Simulation summary

## zircon-type HfSiO4, substitutional chlorine impurity at the oxygen site
DD-RSH-CAM results
distance from the Cl atom to its nearest neighbour, Si (charge +1): 2.05 Å
displacement of the Cl atom from the lattice site (charge +1): 0.15 Å
distance from the Cl atom to its nearest neighbour, Hf (charge -1): 2.38 Å
displacement of the Cl atom from the lattice site (charge -1): 0.23 Å